LDA+SOC run on NaSb (Fd-3m) finished: density of states within about 0.2 eV of the Fermi level = 0.519 states/eV per atom